trigonal S6SeSn4Te (space group P3m1), neutral Se-on-Sn antisite (site 4 of 4), 36-atom supercell
functional: r2SCAN+D3(BJ)
D(E) averaged from about 0.4 eV below to about 0.4 eV above E_F: 0.156 states/eV per atom